Computed values

crystal & symmetry & case & functional & remark & surface energy [J/m2] & lab value \\
\hline
cubic MnRhTe(110) slab & F-43m & slab thickness = 10.7 Å & PET-OMat-S (machine-learned potential) & - & 0.80 & - \\
hexagonal Zr$_{2}$V$_{3}$Ru(10-10) slab & P6$_{3}$/mmc & slab thickness = 9.0 Å & DFT-r2SCAN & - & 2.40 & - \\
tetragonal Mg$_{3}$VRh$_{4}$(110) slab & P4/mmm & slab thickness = 10.8 Å & DFT-HSE06 & doubtful: it includes the strain energy of another functional's geometry & 1.64 & - \\
YIrGe & Pnma & (010) surface, 8.5 Å film & DFT-r2SCAN & - & 1.61 & - \\
Zr3CoGe2 & Pnma & (001) surface, 10.4 Å film & HSEsol & doubtful: it includes the strain energy of another functional's geometry & 2.00 & - \\
stishovite (SiO$_{2}$) & P4$_{2}$/mnm & (100) face, slab thickness = 6.3 Å & non-SCC DFTB (tight binding) & - & 0.87 & SiO2 (amorphous): mean surface energy 0.259 J/m² (296 K, surface in air, HF solution calorimetry) \\
Rh4Ni & Immm & (001) surface, 6.6 Å film & DFT-HSE06 & doubtful: it includes the strain energy of another functional's geometry & 1.57 & - \\
tetragonal FrInO$_{2}$(110) slab & I-42d & slab thickness = 15.7 Å & DFT-r2SCAN & - & 0.76 & - \\
rhombohedral Sr$_{2}$NiCu(11-20) slab & R3m & slab thickness = 4.2 Å & DFT-HSE06 & doubtful: it includes the strain energy of another functional's geometry & 0.62 & - \\
trigonal SrZnO$_{2}$(10-10) slab & P3$_{1}$21 & slab thickness = 16.3 Å & DFT-PBEsol & - & 0.97 & - \\
tetragonal Ni$_{3}$Fe(110) slab & P4/mmm & slab thickness = 7.0 Å & PET-OMat-S (machine-learned potential) & - & 2.43 & - \\
tetragonal Mn$_{2}$Ga$_{5}$(100) slab & P4/mbm & slab thickness = 4.3 Å & HISS & doubtful: it includes the strain energy of another functional's geometry & 0.81 & - \\